Simulation summary

RPBE run on Sn-for-Ti substitution at the (011) twin interface in TiSi2 with the C54 structure, Γ = 1/1.13 atoms/nm², orthorhombic axes labelled so that a < b < c (remark: not checked against measurements) finished: E_seg at the most stable segregation site, relative to a substitutional site in bulk TiSi2 (negative if bound) = -0.90 eV
r2SCAN meta-GGA run on Al substituting for Si at the coincidence interface of C54 TiSi2(001) with Si-terminated 3C-SiC(111), substituting for Si 3.2 Å from the interface plane, one solute atom per 0.59 nm², matched at 3:7 surface cells, rotated by 10.7°, SiC strained by 1.6% and 1%, with a the shortest axis and c the longest (remark: not checked against measurements; an idealized interface, with no sites tried inside the SiC) finished: energy of the segregated solute minus that of the solute on a substitutional site in bulk TiSi2 = -0.47 eV